Simulation summary

Q: What does binary-encounter-Bethe (BEB) theory on Hartree-Fock orbitals with an ωB97M-V threshold give for gaseous SiH2(OSiMe3) (name: dihydrido(trimethylsiloxo)silicon) (remark: this method missed its lab check)?
A: The total electron-impact ionization cross section at the peak is 16.6 Å².

Task: estimate the ωB97M-V/SMD//B3LYP-D4 result for the solution-phase (aqueous) cleavage of Ge-O in GeH3-OH by the OH⁻ ion (3 added explicit waters, c(etchant) = 1 mol/L, along the associative path) (remark: this method missed its lab check).
Answer: free energy of the pre-reaction complex with respect to the isolated reactants at 25 °C 15.1 kJ mol⁻¹, ΔG at 25 °C from the separated reactants to the first transition state (Ge–O bond formation with hydrogen transfer) 39.1 kJ mol⁻¹, G(adduct intermediate) − G(separated reactants) at 25 °C 30.9 kJ mol⁻¹, relative Gibbs energy of TS2 (Ge-O cleavage and H transfer, 25 °C, separated reactants = 0) 39.1 kJ mol⁻¹ and free energy of the product complex with respect to the isolated reactants at 25 °C 13.7 kJ mol⁻¹

Task: estimate the LC-ωPBE-D3(BJ)/SMD//B3LYP-D4 result for the Si(OSiH3)2(OH)-CH3 + H2O2 reaction in water (Si–C bond oxidation, low-k OSG cluster model) (stepwise oxidation mechanism, 3 additional explicit waters, etchant concentration 1 mol/L) (remark: this method missed its lab check).
Answer: effective activation Gibbs energy at 25 °C (maximum rise above the lowest preceding minimum, reactants included) 199.8 kJ mol⁻¹ and base-10 logarithm of the per-bond Eyring rate in s⁻¹ at 25 °C and an etchant concentration of 1 mol L⁻¹ -22.2

Task: estimate the LAK on r2SCAN geometries result for an In atom (bonded to 5 O; 2.87 Å from the defect) at an O vacancy holding two H (charge +2; as one H on metal and a hydroxyl; the missing O was bonded to 2 In and 1 Ga; nearest metals Ga at 1.8 Å, In at 2.0 Å, In at 2.3 Å, In at 3.2 Å and In at 3.5 Å) in amorphous In-Ga-Zn oxide (In:Ga:Zn = 10:1:1) (remark: such values missed their lab check, which had only other elements; a learned potential made the glass).
Answer: indium-115 quadrupolar coupling C_Q -253 MHz

Q: What does B3LYP-D4/C-PCM with no outer waters give for [Hf(C2H4NO2)2(OH)4]²⁻ dissolved in water (pentagonal bipyramidal, singlet, ligand bound by 2 amine N and 1 carboxyl O; ligand, in any protonation state: glycinate)?
A: The Hf–O_carboxyl bond distance is 2.317 Å, the shortest Hf–N(amine) bond length is 2.438 Å, the longest bond length from Hf to the ligand's amine N is 2.452 Å, the shortest Hf–O(hydroxide) distance is 2.076 Å and the longest Hf–OH bond length is 2.102 Å.

Task: estimate the transition-state theory on PBEsol with r2SCAN+rVV10's prefactor result for a lone Co adatom at a step of Pt(100) whose edge runs along a close-packed row (remark: the same calculation in r2SCAN+rVV10 missed its lab check on barriers).
Answer: adatom jump rate per path on the terrace at 25 °C 1.9e-07 s⁻¹, adatom jump rate per path on the terrace at 100 °C 0.0015 s⁻¹, adatom jump rate per path on the terrace at 250 °C 41 s⁻¹ and adatom jump rate per path on the terrace at 400 °C 12000 s⁻¹

Q: What does r2SCAN meta-GGA give for an O atom (bonded to 1 In and 2 Ga; 3.85 Å from the defect) at interstitial H (charge +1; as a hydroxyl; nearest metals Ga at 2.3 Å, Ga at 2.5 Å, In at 2.5 Å, Ga at 2.6 Å and Ga at 3.0 Å) in amorphous In-Ga oxide (In:Ga = 1:5) (remark: not checked against measurements; a learned potential made the glass; without the cell's charged background, about 0.2 eV higher per unit of positive charge; with the core hole its sign may differ)?
A: The initial-state ΔBE(O 1s) vs. the O mean in the defect-free film is -0.45 eV and the change in the atom's initial-state O 1s binding energy on introducing the defect is 0.01 eV.

Task: estimate the r2SCAN+rVV10 result for a short-circuited Mo(110)/wurtzite Al0.67Sc0.33N(0001)/Mo(110) capacitor (8 cation planes thick, ordered alloy with zigzag chains of the rarer cation, at +1% biaxial strain, bcc Mo strained to fit the film, abrupt single-domain model) (remark: not checked against measurements).
Answer: electric field across the film thickness (negative when opposing the polarisation) 1.8 MV/cm